Calculated properties

crystal; symmetry; case; theory; result
GaTeSe2; P1; -; r²SCAN+rVV10; "mean Bader charge (Ga) 0.95 e; mean Bader charge (Te) 0.22 e; mean Bader charge (Se) -0.59 e"
Ga2V3O8; C2/c; -; r²SCAN+U; "shear modulus 70.7 GPa; Young's modulus 186 GPa; Poisson ratio 0.32; density 4.98 g/cm³; hydrostatic bulk modulus 169 GPa; universal anisotropy index 0.16"
Cr3Sn2Se6; C2/m; -; r2SCAN; band centre from the Fermi level (filled shells, Se 4p) -3.63 eV
Ti2Fe3Zn; P63/mmc; -; r2SCAN; "mean Bader charge (Ti) 1.23 e; mean Bader charge (Fe) -0.63 e; mean Bader charge (Zn) -0.57 e"
TiCrRuGa; F-43m; -; r2SCAN; net moment 0.7 μB per atom
Sr2PdAuSb2; P-6m2; -; r²SCAN+rVV10; "field gradient Vzz (Sr) -0.58 ×10²¹ V/m²; field gradient's asymmetry (Sr) 0.00; quadrupole coupling size (Sr) 4.31 MHz; highest NQR line (Sr) 0.719 MHz; field gradient Vzz (Pd) 4.24 ×10²¹ V/m²; field gradient's asymmetry (Pd) 0.00"
Ca2MnIr4Si3; P-4m2; -; r²SCAN+SOC; "magnetic anisotropy constant -3.49 MJ/m³; magnetic anisotropy energy -3.7 meV per magnetic atom"
fluorpyromorphite (Pb5(PO4)3F); -; -; r2SCAN; mean electron mass 1.50 electron masses
AgGaSnS4; I-4; -; r²SCAN+rVV10; "bulk over shear modulus 2.29; longitudinal sound speed 3.75 km/s; transverse sound speed 1.97 km/s; mean sound speed 2.20 km/s; Debye temperature 229 K; minimum lattice thermal conductivity 0.52 W/(m K)"
V2Fe3Zn; P4/mmm; -; r2SCAN; "mean field temperature 1840 K; Curie Weiss temperature -3480 K; magnon bandwidth 865 meV"
CsCl-type HoCd; -; -; r2SCAN; "absorption of a small sphere in water (400 to 700 nm) 18 μm²/μm³; absorption of a small sphere in water (700 to 1350 nm) 6.3 μm²/μm³"
Er2OS2; P2_1/c; -; r2SCAN; volume 19 Å³ per atom
Mn2CoGaC; P4/mmm; -; r2SCAN; "quadrupole coupling size (Co) 95.4 MHz; highest NQR line (Co) 20.5 MHz; field gradient Vzz (Ga) -1.27 ×10²¹ V/m²; field gradient's asymmetry (Ga) 0.00; quadrupole coupling size (Ga) 5.24 MHz; highest NQR line (Ga) 2.62 MHz"
V5Rh6Si; Immm; -; r2SCAN; volume 13 Å³ per atom
Na3Sn2Cl7; Cmc2_1; -; r²SCAN+rVV10; "nearest neighbours (Sn–Cl) 2.65 Å; nearest neighbours (Na–Cl) 2.68 Å"
Ba2Zn3Al; Fmmm; -; r2SCAN; "absorption of a small sphere in water (400 to 700 nm) 32 μm²/μm³; absorption of a small sphere in water (700 to 1350 nm) 6.1 μm²/μm³"
SrLa2Ag2; Cmcm; -; r2SCAN; "plasma frequency 2.75 eV; rms Fermi velocity 2.99 ×10⁵ m/s; resistivity times mean free path 21.2 ×10⁻¹⁶ Ω m²; lowest plasma frequency 1.97 eV; highest plasma frequency 3.23 eV; resistivity times mean free path along best axis 16.9 ×10⁻¹⁶ Ω m²"
C12H6Br2Cu2FeN8; C2/c; -; r²SCAN+rVV10; "energy above hull 336 meV/atom; cohesive energy 5.07 eV/atom; density 2.55 g/cm³"
FrCeS2; P6_3/mmc; -; r²SCAN+rVV10; "energy above hull 0.0 meV/atom; density 5.50 g/cm³; formation energy with spin-orbit coupling -2.087 eV/atom"
TlFe2S2; Cmcm; -; r2SCAN; "mean Bader charge (Tl) 0.63 e; mean Bader charge (Fe) 0.76 e; mean Bader charge (S) -1.08 e"
CsClF4; I4/mcm; -; HSE06; "computed least direct gap 5.71 eV; computed band gap with spin-orbit coupling 5.57 eV"
Sr3Ag2Ge4; C2/m; -; r2SCAN; "states at the Fermi level per eV per atom of its element (Sr 4d) 0.48; states at the Fermi level per eV per atom of its element (Ag 4d) 0.073; states at the Fermi level per eV per atom of its element (Ge 4s) 0.023; states at the Fermi level per eV per atom of its element (Ge 4p) 0.48"
C7H5ON; P-1; -; r²SCAN+rVV10; energy of formation -0.1 eV per atom
CaLa2Ni8Pt; R-3m; -; r2SCAN; "field gradient Vzz (Ca) 3.86 ×10²¹ V/m²; field gradient's asymmetry (Ca) 0.00; quadrupole coupling size (Ca) 3.81 MHz; highest NQR line (Ca) 0.815 MHz; field gradient Vzz (La) 2.49 ×10²¹ V/m²; field gradient's asymmetry (La) 0.00"
ScTaIr2Sb2; Pmn2_1; -; r2SCAN; volume 20 Å³ per atom
Sr4IrZn; C2/c; iridium-193 Mössbauer spectra; r2SCAN; isomer shift against Ir metal (Ir) 1.78 mm/s
Ca3PdZn2; Pnma; -; r2SCAN; "plasma frequency 3.08 eV; rms Fermi velocity 3.89 ×10⁵ m/s; resistivity times mean free path 21.8 ×10⁻¹⁶ Ω m²; lowest plasma frequency 2.58 eV; highest plasma frequency 3.81 eV; resistivity times mean free path along best axis 15.8 ×10⁻¹⁶ Ω m²"
K2Co2PaO6; P1; -; r²SCAN+U shifted to the HSE06 gap; "refractive index at 589 nm (perpendicular to the ab plane) 1.89; refractive index at 589 nm (along b) 2.10; refractive index at 589 nm (at 31° from a) 2.10"
Cu3In3Ta2S8; C2; -; r²SCAN shifted to the HSE06 gap; "onset of direct absorption at 1 per μm 2.86 eV; computed onset above band gap 0.18 eV; onset of direct absorption at 10 per μm 3.07 eV; direct absorption at 589 nm 0.00 per μm; efficiency of an ideal solar cell 0.5 μm thick by direct absorption 6.0 %"
SrLa2Au6; P6/mmm; -; r2SCAN; volume 25 Å³ per atom
In6Se7; P2_1/m; -; HSE06; "hole mass in the heaviest direction 0.69 m_e; hole density of states mass 0.36 m_e; effective density of valence states at 300 K 5.5e+18 per cm³"
ScNiGa2; Cmcm; -; r2SCAN; "shear modulus 69.2 GPa; Young's modulus 174 GPa; Poisson ratio 0.26; density 6.60 g/cm³; hydrostatic bulk modulus 119 GPa; universal anisotropy index 0.62"